Calculated properties

crystal, space group, system, theory, remark, dipolar ⁶³Cu hyperfine coupling A_dip (A∥ = A_iso + 2A_dip) [MHz]
wurtzite gallium nitride, P63mc, "copper dopant on a gallium site, charge +1, spin 3/2, about C3v symmetry, nucleus: Cu with 4 N at 1.96 Å, part of the defect and with the most spin", DD-PBE0 on HSE06 geometries, "transition-metal guests' couplings missed their lab check; the orbital term is left out, and may be large", 1.89
wurtzite zinc oxide, P63mc, "copper–nitrogen defect pair (Cu_Zn–N_O), charge +2, spin 1, about Cs symmetry, nucleus: Cu with 2 O at 1.85 Å and 1 N at 1.87 Å, part of the defect, 1.87 Å from the atom with the most spin", r2SCAN on HSE06 geometries, "transition-metal guests' couplings missed their lab check; the orbital term is left out, and may be large", -93.7
4H-silicon carbide, -, "copper dopant on a silicon site, 4H polytype, charge -2, spin 1/2, on the hexagonal site of Si, about Cs symmetry, nucleus: Cu with 4 C at 2.01 to 2.05 Å, part of the defect and with the most spin", PBEsol on HSE06 geometries, "transition-metal guests' couplings missed their lab check; the orbital term is left out, and may be large", -111